Computed values

When trigonal CdGa$_2$HfO$_6$ (P-3m1, No. 164) is calculated with LDA (remark: doubtful), the hole mass (harmonic mean over directions) is 1.572 m_e.
When trigonal Ga$_2$NP (P3m1, No. 156) (+1.2% biaxial strain parallel to (10-10)) is calculated with PET-OMat-S (machine-learned potential), the energy relative to the unstrained cell is 3.091 meV/atom and the mean in-plane stress, positive in tension is 2.496 GPa.